Calculated properties

Fe4CeSb12 [Im-3] by r²SCAN -> net spin moment 0.00 μ_B/atom
In2TaTi3 [P4/mmm] by r²SCAN -> net spin moment 0.00 μ_B/atom
In2HgTe4 [R3] by r²SCAN -> net spin moment 0.00 μ_B/atom
Mg3B2O2 [P-3m1] by rev-vdW-DF2 -> net spin moment 0.00 μ_B/atom
MgSb2 [I4_122] by r²SCAN -> net spin moment 0.00 μ_B/atom
ReVFeSr3O9 [P6_3mc] by r²SCAN -> net spin moment 0.00 μ_B/atom
CoNiAgO4 [P2/m] by r²SCAN -> net spin moment 0.00 μ_B/atom
rippite (NbKSi2O7) by r²SCAN -> net spin moment 0.00 μ_B/atom
ScNiZnSn [F-43m] by PBEsol -> net spin moment 0.00 μ_B/atom
ordered Hf0.5Zr0.5O2 [Pmma] by r²SCAN -> net spin moment 0.00 μ_B/atom
TiZrCaN3 [P3m1] by r2SCAN+rVV10 -> net spin moment 0.00 μ_B/atom
SbAs2Se6 [C2/c] by r2SCAN+rVV10 -> net spin moment 0.00 μ_B/atom
Ti2BiKO6 [Pmm2] by r²SCAN -> net spin moment 0.00 μ_B/atom
D019 trititanium aluminide by r²SCAN -> net spin moment 0.00 μ_B/atom
tetragonal yttrium pyrogermanate by r2SCAN+rVV10 -> net spin moment 0.00 μ_B/atom
Mo4Nb3 [R-3m] by r²SCAN -> net spin moment 0.00 μ_B/atom